Calculated properties

crystal; case; theory; remark; result
a 4-layer stack of WSe2 in AbA BcB CaC BcB stacking; sites lettered from the bottom, anions in capitals; optB86b-vdW; not checked against measurements; "VBM energy with the top-side vacuum level set to zero -5.046 eV; conduction band minimum relative to the top vacuum level -3.926 eV"
SnS-type GeS monolayer; at +2% strain along the armchair axis with the other axis held, relaxed from a polar start; PBEsol with spin-orbit coupling; not checked against measurements; "valence band maximum relative to the vacuum above (at 0.75 of the way from Γ to X) -4.739 eV; conduction-band minimum (CBM) located 0.80 of the way from Γ to Y, measured from the upper-surface vacuum level -3.428 eV"
an antiparallel bilayer of HfS2 in AbC AcB stacking; at +4% biaxial strain, sites lettered from the bottom, anions in capitals; LDA; not checked against measurements; "VBM energy with the top-side vacuum level set to zero -6.580 eV; conduction band minimum relative to the top vacuum level -5.292 eV"
5-layer stack of BN in Ab Bc Ca Bc Ca stacking; sites lettered from the bottom, anions in capitals; optB86b-vdW; not checked against measurements; "VBM energy with the top-side vacuum level set to zero -5.723 eV; conduction band minimum relative to the top vacuum level -1.580 eV"
3-layer H-MoTe2 with AbA CaC AbA stacking; sites lettered from the bottom, anions in capitals; optB86b-vdW; not checked against measurements; "VBM energy with the top-side vacuum level set to zero -5.016 eV; conduction band minimum relative to the top vacuum level -4.093 eV"
an antiparallel bilayer of MoSe2 in AbA BaB stacking; sites lettered from the bottom, anions in capitals; rev-vdW-DF2 with spin-orbit coupling; not checked against measurements; "vacuum-aligned VBM at Γ (upper-side vacuum) -5.351 eV; layer 1 character of the valence-band maximum (bottom layer = 1) 50 %; layer 2 character of the valence-band maximum (bottom layer = 1) 50 %; conduction-band minimum (CBM) located 0.53 of the way from Γ to K, measured from the upper-surface vacuum level -4.193 eV; CBM weight on layer 1 from the bottom 50 %; CBM weight on layer 2 from the bottom 50 %"
5-layer stack of MoS2 in AbA BcB CbC BcB CbC stacking; sites lettered from the bottom, anions in capitals; rev-vdW-DF2; not checked against measurements; "VBM energy with the top-side vacuum level set to zero -5.552 eV; conduction band minimum relative to the top vacuum level -4.610 eV"
SnS-type SnSe monolayer; at -4% biaxial strain, relaxed from a polar start; PBEsol; "not checked against measurements; it has no polar well"; "VBM energy with the top-side vacuum level set to zero -4.232 eV; conduction band minimum relative to the top vacuum level -3.313 eV"
antiparallel bilayer of WSi2N4 on MoSi2N4 in AbBcBbA CbBaBbC stacking; sites lettered from the bottom, anions in capitals, strained to a common lattice; rev-vdW-DF2 with spin-orbit coupling; not checked against measurements; "vacuum-aligned VBM at Γ (upper-side vacuum) -5.379 eV; layer 1 character of the valence-band maximum (bottom layer = 1) 5 %; layer 2 character of the valence-band maximum (bottom layer = 1) 95 %; vacuum-aligned CBM at K (top-side vacuum reference) -3.846 eV; CBM weight on layer 1 from the bottom 100 %; CBM weight on layer 2 from the bottom 0.00 %"
a 4-layer stack of WS2 in AbA CaC AcA CbC stacking; sites lettered from the bottom, anions in capitals; r2SCAN+rVV10; not checked against measurements; "vacuum-aligned VBM at Γ (upper-side vacuum) -5.396 eV; layer 1 character of the valence-band maximum (bottom layer = 1) 12 %; layer 2 character of the valence-band maximum (bottom layer = 1) 38 %; layer 3 character of the valence-band maximum (bottom layer = 1) 38 %; layer 4 character of the valence-band maximum (bottom layer = 1) 12 %; conduction-band minimum (CBM) located 0.53 of the way from Γ to K, measured from the upper-surface vacuum level -4.102 eV"
monolayer MoS2 capped with two WS2 layers in an overall AbA BaB AbA registry; sites lettered from the bottom, anions in capitals, strained to a common lattice; optB86b-vdW; not checked against measurements; "VBM energy with the top-side vacuum level set to zero -5.436 eV; conduction band minimum relative to the top vacuum level -4.343 eV"
anti-aligned SnS2-on-HfS2 bilayer in the AbC BaC registry; sites lettered from the bottom, anions in capitals, strained to a common lattice; rev-vdW-DF2 with spin-orbit coupling; not checked against measurements; "vacuum-aligned VBM at Γ (upper-side vacuum) -6.559 eV; layer 1 character of the valence-band maximum (bottom layer = 1) 99 %; layer 2 character of the valence-band maximum (bottom layer = 1) 1 %; M-valley conduction band edge E_c relative to the vacuum level on the upper side -5.508 eV; CBM weight on layer 1 from the bottom 53 %; CBM weight on layer 2 from the bottom 47 %"
4-layer stack of InSe in AbbA BccB CaaC BccB stacking; sites lettered from the bottom, anions in capitals; rev-vdW-DF2 with spin-orbit coupling; not checked against measurements; "valence band maximum with respect to the top-side vacuum level, at 0.15 of the Γ→K distance -5.601 eV; layer 1 character of the valence-band maximum (bottom layer = 1) 16 %; layer 2 character of the valence-band maximum (bottom layer = 1) 34 %; layer 3 character of the valence-band maximum (bottom layer = 1) 34 %; layer 4 character of the valence-band maximum (bottom layer = 1) 16 %; vacuum-aligned CBM at the Gamma point (top-side vacuum reference) -5.028 eV"
bilayer of α-In2Se3-type In2S3 (fourfold side down) on α-In2Se3-type In2S3 (fourfold side up) in AcBbA CbBaC stacking; sites lettered from the bottom, anions in capitals; rev-vdW-DF2; "not checked against measurements; a layer's own planes slip at some shifts, so it may keep its form only by symmetry"; "VBM energy with the top-side vacuum level set to zero -7.185 eV; conduction band minimum relative to the top vacuum level -6.300 eV"
bilayer of WSSe (Se-W-S from the bottom) on WSSe (S-W-Se from the bottom) in AbA BaB stacking; sites lettered from the bottom, anions in capitals; optB86b-vdW; not checked against measurements; "VBM energy with the top-side vacuum level set to zero -5.845 eV; conduction band minimum relative to the top vacuum level -4.436 eV"
SnS-type GeSe monolayer; at -4% biaxial strain, relaxed from a polar start; PBEsol with spin-orbit coupling; not checked against measurements; "valence band maximum relative to the vacuum above (at 0.81 of the way from Γ to X) -3.552 eV; conduction-band minimum (CBM) located 0.86 of the way from Γ to Y, measured from the upper-surface vacuum level -3.386 eV"
single layer of SnS-type SnS; relaxed from a polar start; HSE06 on r2SCAN+rVV10 geometries; not checked against measurements; "vacuum-aligned VBM at Γ (upper-side vacuum) -5.109 eV; conduction-band minimum (CBM) located 0.80 of the way from Γ to Y, measured from the upper-surface vacuum level -2.903 eV"
a bilayer of WSSe (S-W-Se from the bottom) on MoSSe (Se-Mo-S from the bottom) in AbA CaC stacking; sites lettered from the bottom, anions in capitals, strained to a common lattice; LDA; not checked against measurements; "VBM energy with the top-side vacuum level set to zero -4.636 eV; conduction band minimum relative to the top vacuum level -3.764 eV"
parallel bilayer of ZrS2 on H-MoTe2 in AbA CaB stacking; sites lettered from the bottom, anions in capitals, strained to a common lattice; rev-vdW-DF2 with spin-orbit coupling; "not checked against measurements; rough, as the gap is nearly or fully closed"; "VB edge position at K relative to E_vac on the upper side -5.486 eV; layer 1 character of the valence-band maximum (bottom layer = 1) 100 %; layer 2 character of the valence-band maximum (bottom layer = 1) 0.00 %; M-valley conduction band edge E_c relative to the vacuum level on the upper side -5.619 eV; CBM weight on layer 1 from the bottom 1 %; CBM weight on layer 2 from the bottom 99 %"
antiparallel bilayer SnS2 with AbC AcB stacking; at +4% biaxial strain, sites lettered from the bottom, anions in capitals; rev-vdW-DF2 with spin-orbit coupling; not checked against measurements; "valence band maximum with respect to the top-side vacuum level, at 0.43 of the Γ→K distance -6.842 eV; layer 1 character of the valence-band maximum (bottom layer = 1) 51 %; layer 2 character of the valence-band maximum (bottom layer = 1) 49 %; M-valley conduction band edge E_c relative to the vacuum level on the upper side -5.697 eV; CBM weight on layer 1 from the bottom 30 %; CBM weight on layer 2 from the bottom 70 %"
MoSe2 (bottom)/H-WSTe (top) bilayer with AbA BaB stacking and Te-W-S planes in ascending order; sites lettered from the bottom, anions in capitals, strained to a common lattice; rev-vdW-DF2 with spin-orbit coupling; not checked against measurements; "valence band maximum with respect to the top-side vacuum level, at 0.06 of the Γ→K distance -5.939 eV; layer 1 character of the valence-band maximum (bottom layer = 1) 3 %; layer 2 character of the valence-band maximum (bottom layer = 1) 97 %; vacuum-aligned CBM at K (top-side vacuum reference) -5.362 eV; CBM weight on layer 1 from the bottom 100 %; CBM weight on layer 2 from the bottom 0.00 %"
a parallel bilayer of PtSe2 on SnS2 in AbC AbC stacking; sites lettered from the bottom, anions in capitals, strained to a common lattice; optB86b-vdW; not checked against measurements; "VBM energy with the top-side vacuum level set to zero -5.745 eV; conduction band minimum relative to the top vacuum level -5.400 eV"
an α-In2Se3-type monolayer of In2Se3; relaxed from a polar start, fourfold metal below and sixfold above; r2SCAN; not checked against measurements; "VBM energy with the top-side vacuum level set to zero -6.712 eV; conduction band minimum relative to the top vacuum level -5.516 eV"
bilayer of α-In2Se3-type Ga2S3 (fourfold side down) in AbBcA CbBaC stacking; sites lettered from the bottom, anions in capitals; LDA; not checked against measurements; "VBM energy with the top-side vacuum level set to zero -6.924 eV; conduction band minimum relative to the top vacuum level -6.719 eV"
R-type (AbA BcB) heterobilayer of WSSe atop MoSe2 (S-W-Se with S at the interface); sites lettered from the bottom, anions in capitals, strained to a common lattice; LDA; not checked against measurements; "VBM energy with the top-side vacuum level set to zero -4.701 eV; conduction band minimum relative to the top vacuum level -3.660 eV"
anti-aligned PtSe2-on-GaSe bilayer in the AbbA BaC registry; sites lettered from the bottom, anions in capitals, strained to a common lattice; HSE06 on r2SCAN+rVV10 geometries; not checked against measurements; "valence band maximum with respect to the top-side vacuum level, at 0.21 of the Γ→K distance -5.958 eV; layer 1 character of the valence-band maximum (bottom layer = 1) 45 %; layer 2 character of the valence-band maximum (bottom layer = 1) 55 %; E_C − E_vac (vacuum above, CBM at k = Γ + 0.48(M − Γ)) -4.185 eV; CBM weight on layer 1 from the bottom 4 %; CBM weight on layer 2 from the bottom 96 %"
an antiparallel bilayer of SnS2 on H-MoTe2 in AbA CbA stacking; sites lettered from the bottom, anions in capitals, strained to a common lattice; rev-vdW-DF2; not checked against measurements; "VBM energy with the top-side vacuum level set to zero -5.422 eV; conduction band minimum relative to the top vacuum level -5.264 eV"
an antiparallel bilayer of WSi2N4 in AbBcBbA BaAcAaB stacking; sites lettered from the bottom, anions in capitals; HSE06 on r2SCAN+rVV10 geometries; not checked against measurements; "vacuum-aligned VBM at Γ (upper-side vacuum) -5.514 eV; layer 1 character of the valence-band maximum (bottom layer = 1) 50 %; layer 2 character of the valence-band maximum (bottom layer = 1) 50 %; vacuum-aligned CBM at K (top-side vacuum reference) -2.824 eV; CBM weight on layer 1 from the bottom 50 %; CBM weight on layer 2 from the bottom 50 %"
a parallel bilayer of PtSe2 on HfS2 in AbC BcA stacking; sites lettered from the bottom, anions in capitals, strained to a common lattice; r2SCAN+rVV10; not checked against measurements; "VBM energy at 0.16 of the Γ→M path referenced to the vacuum level above -5.885 eV; layer 1 character of the valence-band maximum (bottom layer = 1) 0.00 %; layer 2 character of the valence-band maximum (bottom layer = 1) 100 %; M-valley conduction band edge E_c relative to the vacuum level on the upper side -5.063 eV; CBM weight on layer 1 from the bottom 99 %; CBM weight on layer 2 from the bottom 1 %"
single-layer SnSe2 stacked on polar single-layer Ga2Se3 with the α-In2Se3 structure; 1×1 on 1×1 cells, the polar layer strained to fit, the polar layer's dipole towards SnSe2, which lies on its fourfold side; optB86b-vdW; "not checked against measurements; rough, as the gap is nearly or fully closed"; "VBM energy with the top-side vacuum level set to zero -5.406 eV; conduction band minimum relative to the top vacuum level -5.396 eV"
antiparallel bilayer PtSe2 with AbC AcB stacking; under a vertical pressure of 2 GPa, sites lettered from the bottom, anions in capitals; rev-vdW-DF2 with spin-orbit coupling; not checked against measurements; "valence band maximum with respect to the top-side vacuum level, at 0.21 of the Γ→K distance -5.030 eV; layer 1 character of the valence-band maximum (bottom layer = 1) 54 %; layer 2 character of the valence-band maximum (bottom layer = 1) 46 %; E_C − E_vac (vacuum above, CBM at k = Γ + 0.50(M − Γ)) -4.711 eV; CBM weight on layer 1 from the bottom 43 %; CBM weight on layer 2 from the bottom 57 %"
heterostructure of monolayer SnSe2 on polar monolayer CuInP2Se6; √3×√3 on 1×1 cells, rotated by 30°, the polar layer strained to fit, the polar layer's dipole towards SnSe2, which lies on its side with the Cu; optB86b-vdW; not checked against measurements; "VBM energy with the top-side vacuum level set to zero -5.934 eV; conduction band minimum relative to the top vacuum level -5.333 eV"